First-principles data

DFT-r2SCAN run on tetragonal Zr4CoSn intermetallic in P4/mcc finished: Co-projected spin moment magnitude from a calculation with spin-orbit coupling = 0.19 μ_B
DFT-r2SCAN run on Pt2FeGa in I4/mmm finished: Pt-projected spin moment magnitude from a calculation with spin-orbit coupling = 0.18 μ_B, Fe-projected spin moment magnitude from a calculation with spin-orbit coupling = 3.23 μ_B, net μ_spin (SOC) = 3.48 μB per formula unit